According to r2SCAN meta-GGA, Y3Cu3Al in C2/m has a zz component of the Al electric-field-gradient tensor in its principal axis system of 1.50 ×10²¹ V/m², a ηQ(Al) of 0.98, an absolute value of the nuclear quadrupole coupling constant of aluminum of 5.32 MHz and a highest nuclear quadrupole resonance frequency of aluminum of 1.41 MHz.
At the r2SCAN meta-GGA level, the rubidium chromium oxide Rb2CrO4 in Pnma shows a Rb 4p PDOS per atom integrated over occupied states of 6.0, a VBM-referenced center of mass of the occupied Rb 4p partial DOS of -8.36 eV, a Cr 3d PDOS per atom integrated over occupied states of 3.9, a VBM-referenced center of mass of the occupied Cr 3d partial DOS of -3.18 eV, an O 2p PDOS per atom integrated over occupied states of 4.8 and a VBM-referenced center of mass of the occupied O 2p partial DOS of -1.58 eV.
According to r2SCAN meta-GGA, K2HfTeO6 in Fm-3m has an energy above the convex hull of 0.0 meV/atom, an atomization energy per atom of 5.02 eV/atom, a mass density of 6.21 g/cc and a spin-orbit-corrected formation energy per atom of -2.276 eV/atom.
At the r2SCAN meta-GGA level, ordered In0.75Ga0.25 in Imm2 shows an ε1 at 633 nm of -44 and an ε″(633 nm) of 14.
According to HSE06 hybrid DFT, the strontium titanium antimonide SrTiSb2 in R-3m has a computed fundamental gap including spin–orbit effects of 0.00 eV.
According to r2SCAN+U, the bismuth copper oxide Bi2CuO4 in I4/mmm has a net magnetic moment μ of 0.00 Bohr magnetons per atom.
At the r2SCAN meta-GGA level, the calcium lanthanum iridium germanide CaLaIrGe2 in C2/m shows a distance between the nearest iridium and germanium atoms of 2.50 Å, a distance between the nearest calcium and germanium atoms of 3.07 Å and a distance between the nearest lanthanum and iridium atoms of 3.08 Å.
According to r2SCAN shifted to the HSE06 gap, Ag2Na3O6Sb in C2/m has an index of refraction at 589 nm for light polarized 10° from the c-axis of 2.11, a refractive index n at 15° from [100] (λ = 589 nm) of 3.07 and a n(589 nm) at 5° from the b axis of 7.83.
According to r2SCAN meta-GGA, Sr3Rh2O6 in R-3c has a hydrostatic pressure coefficient of the energy gap of 8.8 meV/GPa, a computed band gap volume deformation potential of -1.10 eV, a computed rate of change of the minimum vertical gap with the natural logarithm of volume of -1.17 eV and a bulk modulus B of 126 GPa.
At the r2SCAN+rVV10 level, C10H18CaCl2N2O4 in P21/c shows a shear modulus G of 8.3 GPa, a Young's modulus of 22.1 GPa, a Poisson ratio of 0.33, a mass density of 1.65 g/cc, a bulk modulus B of 21.5 GPa and an A^U of 0.82.
According to r2SCAN meta-GGA, YNi2As2 in I4/mmm has an interband imaginary permittivity ε″ at 3 eV of 10 and an interband imaginary permittivity ε″ at 5 eV of 8.6.
At the r2SCAN meta-GGA level, the lithium copper uranium sulfide Li2Cu2US4 in C2/m shows a mh* along b of 0.49 mₑ and a mh* along c of 15 mₑ.
According to r2SCAN meta-GGA, the barium scandium americium oxide Ba3Sc2AmO9 in P-3m1 has an E_f of -3.19 eV/atom.
According to r2SCAN meta-GGA, Y2MgIn9 intermetallic in P4/mmm has a ratio of absorption cross-section to particle volume for a small sphere suspended in water at wavelengths of 400 to 700 nm of 10 μm²/μm³ and a ratio of absorption cross-section to particle volume for a small sphere suspended in water at wavelengths of 700 to 1350 nm of 2.3 μm²/μm³.
At the r2SCAN meta-GGA level, ordered Hf0.5Zr0.25Ti0.25N in P2/m shows an incompressibility of 269 GPa.
According to r2SCAN meta-GGA, Li3Ce2ZrS6 in C2/m has a V/N of 20.9 Å³/atom.
According to r2SCAN meta-GGA, Ba2NbO3N in Cmcm has a density-of-states mass of conduction electrons of 1.1 mₑ, an effective density of states for electrons at T = 300 K of 3.1e+19 cm^-3, an energy separation between the two lowest conduction bands of 1.05 eV, an effective hole mass of 0.54 mₑ, a mdh* of 1.7 mₑ and an effective density of states in the valence band at 300 K of 5.6e+19 cm^-3.
According to r2SCAN+U, CaCrLaO6W in Pc has a second-order elastic constant C44 of 74.6 GPa, a second-order elastic constant C55 of 51.6 GPa, a second-order elastic constant C66 of 104 GPa, a second-order elastic constant C15 of -1.0 GPa, a second-order elastic constant C25 of 6.9 GPa and a second-order elastic constant C35 of 5.9 GPa.
According to r2SCAN meta-GGA, monoclinic Ba2CuO7Si2 has a computed direct band gap of 1.44 eV.
According to r2SCAN meta-GGA, the strontium palladium silicide Sr3Pd7Si2 in R-3m has a ratio of absorption cross-section to particle volume for a small sphere suspended in water at wavelengths of 400 to 700 nm of 24 μm²/μm³ and a ratio of absorption cross-section to particle volume for a small sphere suspended in water at wavelengths of 700 to 1350 nm of 6.2 μm²/μm³.
According to r2SCAN shifted to the HSE06 gap, K3ScNb2O8 in P-3m1 has a long-wavelength refractive index of 1.82, an ion-clamped dielectric constant of 3.29, a RI at 589 nm of 1.85, a Δn (long-wavelength limit) of 0.074, a birefringence value (Δn) at λ = 589 nm of 0.078 and a constringence of 38.
According to r2SCAN+rVV10, the thallium silver copper bromide TlAgCuBr3 in P21/m has an effective mass of electrons along the crystallographic b axis of 0.36 mₑ, an electron effective mass me* at 3° to [101] of 0.37 mₑ and an electron effective mass me* at 5° to [10−1] of 0.91 mₑ.
At the r2SCAN meta-GGA level, Y6Zn5Al intermetallic in Cmmm shows a CIELAB lightness of 77, an a* (CIELAB colour) of 0.00, a b* coordinate in CIELAB colour space of -1 and a C*ab of 1.
According to r2SCAN meta-GGA, LuZnSn2 intermetallic in P4/nmm has an orbital-resolved DOS at EF for Lu 5d (eV⁻¹ per Lu atom) of 0.61, an orbital-resolved DOS at EF for Lu 4f (eV⁻¹ per Lu atom) of 0.002, an orbital-resolved DOS at EF for Zn 3d (eV⁻¹ per Zn atom) of 0.011, an orbital-resolved DOS at EF for Sn 5s (eV⁻¹ per Sn atom) of 0.043 and an orbital-resolved DOS at EF for Sn 5p (eV⁻¹ per Sn atom) of 0.33.